Within PBEsol, TaTi3P2 [I4mm] is found to have a formation energy from the elements of -1.03 eV atom⁻¹.
Within SevenNet-0 (machine-learned potential), RbPrTe2 [R-3m] is found to have a formation energy from the elements of -1.45 eV atom⁻¹.
DyCuPb [F-43m] was studied in MS-B86bl, where its mean density of states in a window of roughly ±0.2 eV centred on E_F equals 2.583 states/eV per atom, its mean Fermi velocity ⟨v_F⟩ equals 0.568 10⁵ m/s, its DOS spin polarization near E_F equals -92.62 % and its largest local spin magnetic moment μ_spin equals 4.629 Bohr magnetons.
Within PET-OMat-S (machine-learned potential), V5CoSi2 [P-4m2] (remark: without LO-TO splitting) is found to have an ω_max(Γ) of 380 cm^-1.
Within PBEsol, RbNiO6I [P312] is found to have a mean atomic volume of 15.2 Å3/atom.
Within MACE-MPA-0 (machine-learned potential), α-PbO2 [Pbcn] (-2.4% uniaxial strain along [100]) is found to have a strain energy per atom of 1.888 meV per atom and a σ_uniaxial (tensile > 0) of -1.683 GPa.
Within r2SCAN, TiMnCrO6 [P312] (remark: not the ground state) is found to have a DOS spin polarization near E_F of 100 % and a largest local spin magnetic moment μ_spin of 2.783 Bohr magnetons.
TiRuPt2Si5 [P3m1] (under uniaxial strain of -0.75% in the [0001] direction) was studied in MACE-MPA-0 (machine-learned potential), where its mean atomic volume equals 16.2 Å3/atom.
Within BLYP, NaInHfF6 [P312] (+3% biaxial strain in the (10-10) plane) is found to have a mean atomic volume of 20.5 Å3/atom.
AlAsSSe3 [P1] (under uniaxial strain of -0.8% in the [010] direction) was studied in PBEsol, where its strain energy per atom equals 0.146 meV per atom and its σ_uniaxial (tensile > 0) equals -0.104 GPa.
Within HSE06+D3, C8H16N2O8S2 [P-1] (under uniaxial strain of -0.5% in the [001] direction) is found to have a maximum first-shell bond length around sulfur of 1.337 Å.
Co3Ni3Al5Ge [Cmm2] (lattice fixed to that of Co3Ru3Al5Ge) was studied in r2SCAN, where its total magnetic moment per atom equals 0.23 μB per atom.